Computed values

compound, system, method, remark, result
I-42d CuInTe2 (110)/I-42d ZnSnSb2 (110) stack, -, r2SCAN+rVV10, -, work of separation 1.10 J/m²; shortest distance across 2.53 Å; interface dipole -0.01 eV
interstitial Na atom at the Si0.5Ge0.5-on-Si(001) interface, 1.69×10¹⁴ cm⁻², DFT (r2SCAN), the alloy is an ordered stand-in, "energy relative to the main interface site (as an interstitial, in the interior of Si) 0.22 eV; energy relative to the main interface site (as an interstitial, in the interface) 0.00 eV; energy relative to the main interface site (as an interstitial, in the interior of Si0.5Ge0.5) -0.02 eV"
Pnma PtSi (101) on top of Pnma BiF3 (101), -, r2SCAN+rVV10 with HSE06 band edges, this method failed a lab check: a barrier's change between two metals on one substrate, hole barrier 3.86 eV
double-layer AsTeO4(OH), -, r2SCAN+rVV10, this method failed a lab check: normal stiffness, normal stiffness 101.7 GPa/nm
Na (110)/Re-terminated ReB2 (0001) (rhenium diboride structure) interface, -, r2SCAN+rVV10, -, work of separation 1.34 J/m²; work of adhesion (at most twice the metal's surface energy) 0.53 J/m²; contact angle 0 degrees; spacing 2.79 Å
"I-42d ZnSnSb2 (100)/I-42d CdSnAs2 (100) heterojunction, coincidence cell 3", -, r2SCAN+rVV10 with dielectric-dependent hybrid r2SCAN band edges, not checked against measurements, valence offset (film less substrate) 0.56 eV; conduction offset (film less substrate) 0.69 eV
Ag (001)/ZnWO4 (010) (wolframite structure) interface, -, r2SCAN+rVV10, -, spacing 2.23 Å
amorphous Ge0.6B0.4O1.8 gate dielectric on GaN, -, r2SCAN with hybrid band edges, a learned potential made the glass; this method failed a lab check: barrier for electrons, electron barrier 1.71 eV
P-4m2 Ga2AsP (001) [zincblende (100)]/Fm-3m HoN (100) heterojunction, -, r2SCAN+rVV10 with HSE06 band edges, 4f levels left out, valence offset (film less substrate) 0.73 eV; conduction offset (film less substrate) 1.66 eV
Fm-3m Rh (111)/Fm-3m PtSn2 (111) stack, -, r2SCAN+rVV10, -, work of separation 2.71 J/m²; shortest distance across 2.64 Å; contact potential 0.95 eV
P6/mmm HfB2 (10-11) on top of I41/amd TbAsO4 (110), -, r2SCAN+rVV10 with HSE06 band edges, this method failed a lab check: a barrier's change between two metals on one substrate; 4f levels left out, electron barrier 2.16 eV; hole barrier 3.84 eV
R-3c AlF3 (0001)/R-3 ZnPdF6 (0001) heterojunction, -, r2SCAN+rVV10 with HSE06 band edges, -, valence offset (film less substrate) -0.43 eV; conduction offset (film less substrate) 6.42 eV
P-4m2 InGaAs2 (100) [zincblende (110)]/I-42d CdSnAs2 (110) heterojunction, -, r2SCAN+rVV10 with HSE06 band edges, not checked against measurements, valence offset (film less substrate) -0.02 eV; conduction offset (film less substrate) 0.35 eV
WSSe monolayer (Se side down) on an AuAl2 (111) electrode, -, r2SCAN+rVV10 with HSE06 band edges, "this method failed a lab check: a barrier's change between two contacts, against spectra", electron barrier 0.855 eV; hole barrier 1.075 eV
"crystalline Ti3Zr on amorphous HfO2, with 7 O/nm² at the interface", -, DFT (r2SCAN), a learned potential made the glass, work function of the parted electrode 3.552 eV; unrelaxed work of separation 3.288 J/m²
P-6m2 NbN(10-10) on Pbcm PbO(100), -, r2SCAN+rVV10 with HSE06 band edges, this method failed a lab check: a barrier's change between two metals on one substrate, electron barrier 2.29 eV; hole barrier 0.61 eV
Fm-3m Ca (111)/Pnnm Bi2O2S (021) stack, -, r2SCAN+rVV10, this method failed a lab check: work of separation, work of separation 5.45 J/m²
Ca3Ru on amorphous SiO2, -, r2SCAN with HSE06 band edges, a learned potential made the glass; doubtful, hole barrier 6.216 eV
amorphous Ga0.9Ta0.1O1.6 gate dielectric on 4H-SiC, -, DFT (r2SCAN), a learned potential made the glass, insulator density 5.437 g/cm³; insulator's optical permittivity 3.499
interface of Al0.75Ga0.25As0.8125Sb0.1875 with Al0.8125In0.1875As on a (001) InP substrate, -, HSE06 + SOC, -, electron barrier from the first layer into the second -0.009 eV; hole barrier from the first layer into the second 0.271 eV; computed first layer's gap 1.491 eV; computed second layer's gap 1.753 eV
Pm-3m YB6 (110)/I4/mmm Dy2O2Te (103) stack, -, r2SCAN+rVV10, -, shortest distance across 1.47 Å; interface dipole 2.31 eV
"Pnma SrZrO3 (101)/Pm-3m SrTiO3 (100) stack, coincidence cell 2", -, r2SCAN+rVV10, -, work of separation 3.05 J/m²; shortest distance across 1.95 Å; interface dipole -2.74 eV
"Hf5Si3 on Si (100), with interfacial Mg", -, r2SCAN with HSE06 band edges, this method failed its lab check, electron barrier 0.32 eV; hole barrier 0.79 eV
crystalline TaZrN2 on amorphous ZrO2 with 2 O/nm² between them, -, r2SCAN with HSE06 band edges, a learned potential made the glass; doubtful, hole barrier 4.083 eV
Pm-3m RuAl (100)/Fm-3m GeTe (100) stack, -, r2SCAN+rVV10, -, shortest distance across 2.48 Å; interface dipole 0.58 eV
I41/amd Sn (100)/P63/mmc Co (0001) stack, -, r2SCAN+rVV10, -, work of separation 2.50 J/m²; shortest distance across 2.53 Å; contact potential -0.93 eV
Co (0001)/HfC (110) (rock salt structure) interface, -, r2SCAN+rVV10, -, spacing 1.46 Å
P-6m2 WN (10-10)/Pbca PdSe2 (001) stack, -, r2SCAN+rVV10, this method failed a lab check: work of separation, work of separation 0.72 J/m²
Im-3m Na (110) on top of Pnma YAlO3 (100), -, r2SCAN+rVV10 with HSE06 band edges, this method failed a lab check: a barrier's change between two metals on one substrate, electron barrier 2.23 eV; hole barrier 5.13 eV
VPt2 on InGaP2 (110), -, r2SCAN with HSE06 band edges, this method failed its lab check, electron barrier 0.93 eV; hole barrier 0.80 eV
Fm-3m VH2(111) on C2/c Y2MoO6(110), -, r2SCAN+rVV10, this method failed a lab check: work of separation, work of separation 0.40 J/m²
P63/mmc Ti3Al (0001) on top of P-3m1 SrMg2As2 (0001), -, r2SCAN+rVV10 with HSE06 band edges, this method failed a lab check: a barrier's change between two metals on one substrate, electron barrier 0.35 eV; hole barrier 1.50 eV